formula; system; method; remark; BE(N 1s) relative to E_vac of the surface prior to adsorption (single-line experimental calibration) [eV]; ΔBE(N 1s) vs. the substrate peak [eV]; initial-state term of ΔE_B(N 1s) relative to the substrate line [eV]; core-hole screening contribution to the N 1s BE shift relative to the substrate signal [eV]
bare β-Si3N4(10-10); "surface N atom (bonded to 3 Si; 2.0 Å below the adsorbate-free surface's top heavy atom) beside reacted BCl3 (split into BCl2 (on N) and Cl (on Si)), coverage 0.76 per nm²"; r²SCAN ΔSCF on r²SCAN+rVV10 geometries; "its lab check passed, but had no case like this; other products may be lower"; 403.49; -0.03; 0.15; -0.18